First-principles data

| formula | space group | case | method | remark | result |
|---|---|---|---|---|---|
| Sn$_2$Co$_4$Fe$_3$ | P$\bar{3}$m1 | using the Fe$_3$Co$_4$Ge$_2$ cell parameters | hybrid DFT (HSE06) | - | density of electronic states g(E) within roughly 0.2 eV on either side of the Fermi level 0.189 states/eV per atom; spin polarisation near the Fermi level -2.34 %; largest single-site spin moment (m$_{max}$) 3.344 μ_B |
| LiK$_2$Rb$_3$P$_2$ | R$\bar{3}$m | - | hybrid DFT (HSE06) | - | theoretical minimum direct band gap 1.593 eV; Voigt–Reuss–Hill shear modulus 7.71 GPa; Young's modulus (Voigt–Reuss–Hill average) 19.99 GPa; elastic constant C$_{11}$ 32.87 GPa; elastic constant C$_{12}$ 12.94 GPa; elastic constant C$_{13}$ 4.40 GPa |
| Pr2PdZnO6 | R-3 | - | DFT (PBEsol) | - | V/N 12 Å³ per atom |
| Cu$_2$Ag$_2$Ni$_3$ | C2/m | using the Pd$_3$Ag$_2$Cu$_2$ cell parameters | hybrid DFT (HSE06) | - | magnetic moment per atom 0.4 Bohr magnetons per atom |
| ZnSn$_2$Pb$_3$Te$_6$ | C2/m | - | MACE-MPA-0 (machine-learned potential) | - | V/N 33 Å³ per atom |
| CuBaPSe$_4$ | I$\bar{4}$ | - | DFT (PBEsol) | - | V/N 29 Å³ per atom |
| BaMg2La | Fm-3m | - | DFT (PBEsol) | - | V/N 34 Å³ per atom |
| Cu$_7$Ni$_3$ | C2/m | - | DFT (r2SCAN) | - | theoretical energy band gap 0.0 eV |
| Al$_3$In$_2$N$_4$P | I$\bar{4}$m2 | - | PET-OMAD-S (machine-learned potential) | - | V/N 14 Å³ per atom |
| Sb$_3$AsS$_3$ | R$\bar{3}$m | - | SCAN+rVV10 | doubtful: it includes the strain energy of another functional's geometry | heat of formation -0.2 eV atom⁻¹ |
| AgSb2Cl12 | P-1 | - | rVV10 | - | lowest optical phonon frequency at Γ (imaginary shown as negative) 40.62 cm-1 |
| BiMnFr | P4/nmm | - | SCAN0 | - | theoretical minimum direct band gap 1.635 eV; largest single-site spin moment (m$_{max}$) 4.467 μ_B |